AgCoF4 (space group Cmmm, #65) was studied in hybrid DFT (HSE06) (remark: not the ground state; doubtful), where its hole mass (harmonic mean over directions) equals 2.175 m_e. A (1 0 0) slab of TiNi4Cu3 (space group I4/mmm, #139) (film thickness 9.1 Å) was studied in hybrid DFT (HSE06), where its density of states within about 0.2 eV of the Fermi level equals 0.350 states/eV per atom.